Formula & Space group & Theory & Remark & Result \\
\hline
K2LaAtO6 & Fm-3m & r2SCAN & - & electron occupation of the 6p subshell per astatine atom 1.5; At 6p-band center vs. VBM (occupied states) -4.99 eV; electron occupation of the 2p subshell per oxygen atom 4.9; O 2p-band center vs. VBM (occupied states) -1.57 eV \\
(H3O)(H2)Cl·2H2O & Cc & r²SCAN+rVV10 shifted to the HSE06 gap & - & long-wavelength index of refraction 1.47; ε_∞ 2.15; refractive index n (λ = 589 nm) 1.48; long-wavelength birefringence 0.039; birefringence (λ = 589 nm) 0.040; Abbe value 63 \\
PuSi2 & P6/mmm & r2SCAN & - & Si-site V_zz -2.05 ×10²¹ V/m²; electric field gradient asymmetry η at the silicon nucleus 0.10 \\
Ba8Te4Se3S & R-3m & r²SCAN+rVV10 & - & calculated bandgap energy 1.94 eV \\
Cs3ScCl6 & C2/c & r²SCAN + spin-orbit coupling & - & valence-band spin splitting Δ_v 0.00 meV; valence-band spin-splitting coefficient α 0.00 eV Å; conduction-electron spin splitting 0.00 meV; coefficient α of the linear-in-k spin splitting in the conduction band 0.00 eV Å \\
Ca2Rh & Fm-3m & r2SCAN & - & interband contribution to ε_2 at 0.5 eV 0.07; interband contribution to ε_2 at 0.75 eV 1.4; interband contribution to ε_2 at 1 eV 6.1; interband contribution to ε_2 at 1.25 eV 13; interband contribution to ε_2 at 1.5 eV 31; interband contribution to ε_2 at 2 eV 15 \\
Sr2CaPt4Ge3 & P-4m2 & r2SCAN & - & width of the hyperbolic region 0.00 eV; mean interband ε″ (800–2500 nm) 34 \\
ScZrCr4 & I-4m2 & r2SCAN & - & CIE L* 77; a* 1; colour coordinate b* 2; C* 2 \\
(ClO2)SbF6 & P2/c & r²SCAN+rVV10 & - & Sb-site V_zz -2.83 ×10²¹ V/m²; electric field gradient asymmetry η at the antimony nucleus 0.01; absolute value of eQV_zz/h at the antimony nucleus 37.2 MHz; highest nuclear quadrupole resonance frequency of antimony 11.2 MHz; Cl-site V_zz -19.3 ×10²¹ V/m²; electric field gradient asymmetry η at the chlorine nucleus 0.21 \\
BaFeGe2 & C2/m & r2SCAN & metallic, and in good metals electrons carry most of the heat & Pugh ratio (K/G) 1.88; longitudinal sound velocity 4.03 km s⁻¹; transverse sound velocity 2.25 km s⁻¹; mean sound speed 2.50 km s⁻¹; Debye characteristic temperature 261 K; theoretical minimum κ_L 0.58 W/m·K \\
W5Mo & Cmmm & r2SCAN & - & g(E_F) 0.39 per eV per atom \\
La2RhIrGa & P4/nmm & r2SCAN & - & compression modulus 79 GPa \\
Ba2PtGa & P21/m & r2SCAN & - & average volume of barium atoms by Bader partitioning 31.6 Å³; average volume of platinum atoms by Bader partitioning 37.1 Å³; average volume of gallium atoms by Bader partitioning 30.2 Å³ \\
K6Cd2O5 & Cm & r2SCAN & - & energy above the ground-state hull 59 meV atom⁻¹; cohesive energy 2.87 eV/atom; calculated density 3.18 g/cm3 \\
Ca3Hf3MoN8 & R-3m & r²SCAN shifted to the HSE06 gap & - & calculated absorption onset relative to the band gap 0.44 eV; lowest photon energy with direct absorption coefficient α_dir ≥ 10 μm⁻¹ 2.10 eV; α_dir(589 nm) 10 per μm; η_max of an ideal 0.5 μm thick solar cell (direct transitions only) 20.9 % \\
NiRuRh2 & P4/mmm & r2SCAN & - & elastic constant C11 518 GPa; elastic constant C12 113 GPa; elastic constant C13 191 GPa; elastic constant C33 391 GPa; elastic constant C44 183 GPa; elastic constant C66 127 GPa \\
RbBaUSe4 & I4mm & r²SCAN+rVV10 shifted to the HSE06 gap & - & calculated absorption onset relative to the band gap 0.17 eV; lowest photon energy with direct absorption coefficient α_dir ≥ 10 μm⁻¹ 2.12 eV; α_dir(589 nm) 8.6 per μm; η_max of an ideal 0.5 μm thick solar cell (direct transitions only) 24.6 % \\
Sr2Au3As & Fmmm & r2SCAN & - & electron occupation of the 5d subshell per gold atom 9.8; band center ε_5d − E_F of occupied Au states -4.68 eV; electron occupation of the 4s subshell per arsenic atom 1.8; band center ε_4s − E_F of occupied As states -11.00 eV; electron occupation of the 4p subshell per arsenic atom 4.4; band center ε_4p − E_F of occupied As states -2.94 eV \\
C9H24Ga2N2 & P2/c & r²SCAN+rVV10 & - & mean atomic volume 8.4 A^3/atom \\
BiAuS2 & P1 & r²SCAN+rVV10 & - & calculated direct band gap with SOC 1.08 eV \\
LaPt3Al2 & P6/mmm & r2SCAN & - & average volume of lanthanum atoms by Bader partitioning 20.9 Å³; average volume of platinum atoms by Bader partitioning 25.2 Å³; average volume of aluminum atoms by Bader partitioning 6.1 Å³ \\
Sc6As2PS3 & C2/m & r2SCAN & - & interband contribution to ε_2 at 3 eV 7.3; interband contribution to ε_2 at 5 eV 7.6 \\
SrCaMn(PO4)2 & P-1 & r²SCAN+U & - & electron effective mass along a direction 11° from [100] 0.50 m0; effective mass of electrons at an angle of 9° to the crystallographic c axis 0.57 m0; effective mass of electrons (13° from the normal to the a–c plane) 0.61 m0 \\
La2Zn2Sn & Cmmm & r2SCAN & - & electron occupation of the 5d subshell per lanthanum atom 2.5; band center ε_5d − E_F of occupied La states -1.69 eV; electron occupation of the 4f subshell per lanthanum atom 0.2; band center ε_4f − E_F of occupied La states -1.13 eV; electron occupation of the 3d subshell per zinc atom 9.9; band center ε_3d − E_F of occupied Zn states -7.29 eV \\